First-principles data

GGA-PBE gives Fe3Au3O8 (R32) (-3% biaxial strain in the (0001) plane, other dimensions held) a net moment of 0.54 μB/atom.
GGA-PBE predicts that O6 Sr2 Ta1 Ti1 (P4/mmm, #123) has an energy of formation of -3.10 eV/atom.